At the rev-vdW-DF2 level, the reaction Ir(CH2CHCH2)(CO)3(g) + 1/2 H2(g) → Ir(s) + CH3CHCH2(g) + 3 CO(g) (remark: this method missed its lab check, putting depositions too far uphill) shows an electronic reaction energy of 1.38 eV, a reaction free energy with each gas at 1 bar (200 °C) of -0.47 eV, a reaction free energy with each gas at 1 bar (300 °C) of -0.84 eV and a reaction free energy with each gas at 1 bar (400 °C) of -1.20 eV.
At the RPBE//rev-vdW-DF2 level, the reaction 2 RuCp2(g) + 3 SiH4(g) → Ru2Si3(s) + 2 CpH(g) + 5 C2H4(g) (remark: this method missed its lab check, putting depositions too far uphill) shows an electronic reaction energy of -3.85 eV, a reaction free energy with each gas at 1 bar (200 °C) of -5.14 eV, a reaction free energy with each gas at 1 bar (300 °C) of -5.55 eV and a reaction free energy with each gas at 1 bar (400 °C) of -5.94 eV.
At the optB88-vdW//rev-vdW-DF2 level, the reaction Ni(EtCp)2(g) + 6 Al(CH3)2Cl(g) → NiAl3(s) + 3 Al(CH3)Cl2(g) + 23/7 cyclo[C(CHCH3)CHCHCHCH](g) + 131/14 H2(g) (remark: this method missed its lab check, putting depositions too far uphill) shows an electronic reaction energy of 5.30 eV, a reaction free energy with each gas at 1 bar (200 °C) of -0.14 eV, a reaction free energy with each gas at 1 bar (300 °C) of -0.95 eV and a reaction free energy with each gas at 1 bar (400 °C) of -1.79 eV.
At the RPBE//rev-vdW-DF2 level, the reaction Ni(acac)2(g) + 2 Al(CH3)3(g) → Ni(s) + 2 Al(acac)(CH3)2(g) + C2H2(g) + 2 H2(g) (acac: acetylacetonate) (remark: this method missed its lab check, putting depositions too far uphill) shows an electronic reaction energy of -0.94 eV, a reaction free energy with each gas at 1 bar (200 °C) of -2.28 eV, a reaction free energy with each gas at 1 bar (300 °C) of -2.48 eV and a reaction free energy with each gas at 1 bar (400 °C) of -2.69 eV.
At the optB88-vdW//rev-vdW-DF2 level, the reaction Rh(CH2CHCH2)(CO)2(g) → Rh(s) + 3/2 C2H2(g) + 2 CO(g) + H2(g) (remark: this method missed its lab check, putting depositions too far uphill) shows an electronic reaction energy of 4.47 eV, a reaction free energy with each gas at 1 bar (200 °C) of 1.76 eV, a reaction free energy with each gas at 1 bar (300 °C) of 1.28 eV and a reaction free energy with each gas at 1 bar (400 °C) of 0.80 eV.
According to optB88-vdW//rev-vdW-DF2, the reaction Pt(MeCp)(CH3)3(g) + SiH4(g) → PtSi(s) + cyclo[C(CH2)CHCHCHCH](g) + 3/2 C2H4(g) + 4 H2(g) (remark: this method missed its lab check, putting depositions too far uphill) has an electronic reaction energy of 0.14 eV, a reaction free energy with each gas at 1 bar (200 °C) of -3.01 eV, a reaction free energy with each gas at 1 bar (300 °C) of -3.56 eV and a reaction free energy with each gas at 1 bar (400 °C) of -4.11 eV.
According to rev-vdW-DF2, the reaction RuF5(g) + 5/6 (CH3)2NNH2(g) → Ru(s) + 5/3 HCN(g) + 5 HF(g) (remark: this method missed its lab check, putting depositions too far uphill) has an electronic reaction energy of -1.87 eV, a reaction free energy with each gas at 1 bar (200 °C) of -5.37 eV, a reaction free energy with each gas at 1 bar (300 °C) of -6.04 eV and a reaction free energy with each gas at 1 bar (400 °C) of -6.70 eV.
According to rev-vdW-DF2, the reaction Ru(C6H6)(chd)(g) + 1/3 Si3H8(g) → RuSi(s) + 2 C6H6(g) + 7/3 H2(g) (chd: 1,3-cyclohexadiene) (remark: this method missed its lab check, putting depositions too far uphill) has an electronic reaction energy of -2.48 eV, a reaction free energy with each gas at 1 bar (200 °C) of -4.50 eV, a reaction free energy with each gas at 1 bar (300 °C) of -4.86 eV and a reaction free energy with each gas at 1 bar (400 °C) of -5.22 eV.